Simulation summary

Compound; Space group; Theory; Remark; Formation energy [eV/atom]
MgBeMn2Te4; Cm; DFT (r2SCAN); doubtful: it includes the strain energy of another functional's geometry; -0.62
Ti5Cu4Al; P4/mmm; MACE-MPA-0 (machine-learned potential); -; -0.13